{"formula": "NaP3O8", "sg": "C2/m", "xc": "r²SCAN", "mass per unit volume [g/cc]": 3.094, "average nearest-neighbor distance ⟨dNN⟩ [Å]": 1.607, "lattice parameter a [Å]": 7.518, "length of lattice vector b [Å]": 4.862, "c-axis length [Å]": 7.170, "β (conventional cell) [degrees]": 92.57}
{"formula": "BScN2", "sg": "P-3m1", "xc": "r2SCAN+rVV10", "mass per unit volume [g/cc]": 2.909, "average nearest-neighbor distance ⟨dNN⟩ [Å]": 1.507, "lattice parameter a [Å]": 3.983, "c-axis length [Å]": 6.964, "average distance from the B site to its 5 nearest neighbors [Å]": 1.953}
{"formula": "FeBi2PbO6 (iron bismuth lead oxide)", "sg": "R3", "case": "R3 atomic arrangement with 29% mixed pairs", "xc": "r²SCAN", "mass per unit volume [g/cc]": 8.902, "average nearest-neighbor distance ⟨dNN⟩ [Å]": 2.109, "lattice parameter a [Å]": 5.837, "c-axis length [Å]": 29.48}
{"formula": "intermetallic HfMn3Ga8", "sg": "P3m1", "xc": "r²SCAN", "mass per unit volume [g/cc]": 7.693, "average nearest-neighbor distance ⟨dNN⟩ [Å]": 2.664, "lattice parameter a [Å]": 5.220, "c-axis length [Å]": 8.242, "mean radius of the first coordination shell around the gallium site [Å]": 2.774}
{"formula": "LiMnBiO (lithium manganese bismuth oxide)", "sg": "Pmma", "xc": "r²SCAN", "mass per unit volume [g/cc]": 6.763, "average nearest-neighbor distance ⟨dNN⟩ [Å]": 2.150, "lattice parameter a [Å]": 6.152, "length of lattice vector b [Å]": 3.324, "c-axis length [Å]": 6.888, "average distance from the Bi site to its 15 nearest neighbors [Å]": 3.252}
{"formula": "ordered SnZnTe0.75Se1.25", "sg": "Cmm2", "case": "Cmm2 atomic arrangement with 25% mixed pairs", "xc": "r2SCAN+rVV10", "mass per unit volume [g/cc]": 5.578, "average nearest-neighbor distance ⟨dNN⟩ [Å]": 2.698, "lattice parameter a [Å]": 8.620, "length of lattice vector b [Å]": 8.805, "c-axis length [Å]": 11.88}
{"formula": "UAu4Al", "sg": "F-43m", "xc": "PBEsol", "mass per unit volume [g/cc]": 15.11, "average nearest-neighbor distance ⟨dNN⟩ [Å]": 2.889, "lattice parameter a [Å]": 7.736, "average distance from the Au site to its 6 nearest neighbors [Å]": 2.735}
{"formula": "intermetallic Sc5Fe4Cu", "sg": "P4/mmm", "xc": "PBEsol", "mass per unit volume [g/cc]": 5.643, "average nearest-neighbor distance ⟨dNN⟩ [Å]": 2.664, "lattice parameter a [Å]": 3.103, "c-axis length [Å]": 15.63, "average distance from the Fe site to its 8 nearest neighbors [Å]": 2.670}
{"formula": "intermetallic Cd3Lu4Ga", "sg": "P4/mmm", "xc": "r²SCAN", "mass per unit volume [g/cc]": 9.805, "average nearest-neighbor distance ⟨dNN⟩ [Å]": 3.107, "lattice parameter a [Å]": 3.600, "c-axis length [Å]": 14.46, "mean radius of the first coordination shell around the cadmium site [Å]": 3.302}
{"formula": "Ca2Y3ScO8 (calcium yttrium scandium oxide)", "sg": "Cm", "xc": "r²SCAN", "mass per unit volume [g/cc]": 4.544, "average nearest-neighbor distance ⟨dNN⟩ [Å]": 2.205, "lattice parameter a [Å]": 10.82, "length of lattice vector b [Å]": 3.258, "c-axis length [Å]": 10.78, "β (conventional cell) [degrees]": 90.75}
{"formula": "Ca2CoOsO6", "sg": "I4/m", "xc": "PBEsol", "mass per unit volume [g/cc]": 6.389, "average nearest-neighbor distance ⟨dNN⟩ [Å]": 2.020, "lattice parameter a [Å]": 5.290, "c-axis length [Å]": 7.900, "average distance from the Ca site to its 12 nearest neighbors [Å]": 2.711}
{"formula": "zinc fluorozirconate (ZnZrF6)", "sg": "P-31c", "xc": "PBEsol", "mass per unit volume [g/cc]": 3.994, "average nearest-neighbor distance ⟨dNN⟩ [Å]": 2.014, "lattice parameter a [Å]": 5.201, "c-axis length [Å]": 9.604, "average distance from the Zr site to its 6 nearest neighbors [Å]": 2.012}